InGaZnO4 (amorphous), Zn atom (bonded to 5 O; to 4 O without the defect; 3.28 Å from the defect) at interstitial H (charge -1; as H on metal; nearest metals In at 1.9 Å, In at 2.0 Å, Zn at 3.3 Å, Zn at 3.3 Å and Ga at 3.3 Å) | r2SCAN meta-GGA (remark: such values missed their lab check; a learned potential made the glass; usually not the lowest form at this charge) | ⁶⁷Zn quadrupole coupling constant (C_Q) -19.1 MHz | quadrupolar asymmetry parameter η_Q 0.77
amorphous indium-zinc oxide (1:1 In:Zn), Zn atom (bonded to 4 O at 1.94 to 2.07 Å), melt-quench model no. 4, without defects | r²SCAN with semicore states (remark: such values missed their lab check; a learned potential made the glass) | ⁶⁷Zn quadrupole coupling constant (C_Q) 13.8 MHz
amorphous InGaZnO_x (In/Ga/Zn molar ratio 2/1/2), Zn atom (bonded to 5 O; 3.66 Å from the defect) at an O vacancy holding two H (charge 0; as two H on metals; the missing O was bonded to 2 In, 1 Ga and 1 Zn; nearest metals Zn at 1.9 Å, In at 2.2 Å, Ga at 2.3 Å, In at 2.6 Å and Zn at 3.1 Å) | r2SCAN meta-GGA (remark: such values missed their lab check; a learned potential made the glass; includes a lasting rearrangement of the glass) | ⁶⁷Zn quadrupole coupling constant (C_Q) 20.4 MHz | quadrupolar asymmetry parameter η_Q 0.46
amorphous In-Ga-Zn oxide (In:Ga:Zn = 4:1:1), Zn atom (bonded to 4 O and 1 H; to 4 O without the defect; 2.11 Å from the defect) at interstitial H (charge -1; as H on metal; nearest metals In at 1.8 Å, Zn at 2.1 Å, In at 2.6 Å, Zn at 2.8 Å and In at 3.0 Å) | HSE06 on r²SCAN geometries (remark: such values missed their lab check; a learned potential made the glass; usually not the lowest form at this charge) | ⁶⁷Zn quadrupole coupling constant (C_Q) -31.6 MHz
amorphous In-Ga-Zn oxide (In:Ga:Zn = 1:3:2), Zn atom (bonded to 5 O; to 4 O without the defect; 3.69 Å from the defect) at an O vacancy holding one H (charge -1; as H on metal; the missing O was bonded to 1 In, 1 Ga and 1 Zn; nearest metals Zn at 1.8 Å, In at 2.3 Å, Ga at 2.8 Å, Zn at 3.2 Å and Ga at 3.5 Å) | r2SCAN meta-GGA (remark: such values missed their lab check; a learned potential made the glass; metals trap two of the electrons, and in HSE06 such forms are almost never as stable as charge +1; includes a lasting rearrangement of the glass) | ⁶⁷Zn quadrupole coupling constant (C_Q) 15.1 MHz | quadrupolar asymmetry parameter η_Q 0.10
amorphous InGaZnO_x (In/Ga/Zn molar ratio 2/1/1), Zn atom (with a share of the trapped electrons; neighbours O at 1.93, 2.01 and 2.22 Å; nearest metal Ga at 2.37 Å; 4.56 Å from the defect) at an O vacancy holding one H (charge -1; as H on metal; the missing O was bonded to 3 In and 1 Ga; nearest metals In at 1.8 Å, In at 2.4 Å, Ga at 2.6 Å, In at 3.5 Å and In at 3.6 Å) | LAK on r²SCAN geometries (remark: such values missed their lab check; a learned potential made the glass; it may ionize in a larger cell; metals trap two of the electrons, and in HSE06 such forms are almost never as stable as charge +1; includes a lasting rearrangement of the glass; the sign means little, as η is near 1) | ⁶⁷Zn quadrupole coupling constant (C_Q) 26.7 MHz | quadrupolar asymmetry parameter η_Q 0.95
amorphous InGaZnO_x (In/Ga/Zn molar ratio 4/2/3), Zn atom (bonded to 4 O; 2.89 Å from the defect) at an O vacancy holding one H (charge -1; as H on metal; the missing O was bonded to 1 In, 1 Ga and 2 Zn; nearest metals In at 1.4 Å, In at 2.1 Å, In at 2.1 Å, Zn at 3.0 Å and Ga at 3.4 Å) | LAK on r²SCAN geometries (remark: such values missed their lab check; a learned potential made the glass; metals trap two of the electrons, and in HSE06 such forms are almost never as stable as charge +1) | ⁶⁷Zn quadrupole coupling constant (C_Q) 37.8 MHz
amorphous gallium-zinc oxide (1:5 Ga:Zn), Zn atom (bonded to 4 O; 3.42 Å from the defect) at an O vacancy holding two H (charge 0; as two H on metals; the missing O was bonded to 4 Zn; nearest metals Zn at 1.7 Å, Zn at 1.8 Å, Zn at 2.8 Å, Zn at 2.9 Å and Zn at 3.7 Å) | r2SCAN meta-GGA (remark: such values missed their lab check; a learned potential made the glass) | ⁶⁷Zn quadrupole coupling constant (C_Q) -15.1 MHz | quadrupolar asymmetry parameter η_Q 0.81
amorphous InGaZnO_x (In/Ga/Zn molar ratio 1/1/2), Zn atom (bonded to 4 O; 2.96 Å from the defect) at interstitial H (charge -1; as a hydroxyl; nearest metals Ga at 2.4 Å, In at 2.7 Å, In at 2.8 Å, Zn at 3.0 Å and In at 3.0 Å) | r2SCAN meta-GGA (remark: such values missed their lab check; a learned potential made the glass; it may ionize in a larger cell; metals trap two of the electrons, and in HSE06 such forms are almost never as stable as charge +1; includes a lasting rearrangement of the glass) | ⁶⁷Zn quadrupole coupling constant (C_Q) -28.5 MHz | quadrupolar asymmetry parameter η_Q 0.87
amorphous InGaZnO_x (In/Ga/Zn molar ratio 5/1/6), Zn atom (bonded to 5 O; 3.76 Å from the defect) at interstitial H (charge -1; as a hydroxyl; nearest metals Zn at 2.1 Å, In at 2.4 Å, Zn at 2.5 Å, Zn at 2.6 Å and Zn at 2.9 Å) | HSE06 on r²SCAN geometries (remark: such values missed their lab check; a learned potential made the glass; the structure isn't a minimum in HSE06; it may ionize in a larger cell; metals trap two of the electrons, and in HSE06 such forms are almost never as stable as charge +1; includes a lasting rearrangement of the glass) | ⁶⁷Zn quadrupole coupling constant (C_Q) 17.6 MHz
amorphous InGaZnO_x (In/Ga/Zn molar ratio 1/2/1), Zn atom (bonded to 4 O at 1.95 to 1.98 Å), melt-quench model no. 1, without defects | LAK on r²SCAN geometries (remark: such values missed their lab check; a learned potential made the glass) | ⁶⁷Zn quadrupole coupling constant (C_Q) -6.1 MHz
amorphous gallium-zinc oxide (1:1 Ga:Zn), Zn atom (bonded to 4 O at 1.89 to 2.01 Å), melt-quench model no. 2, without defects | r2SCAN meta-GGA (remark: such values missed their lab check; a learned potential made the glass) | ⁶⁷Zn quadrupole coupling constant (C_Q) 17.1 MHz | quadrupolar asymmetry parameter η_Q 0.65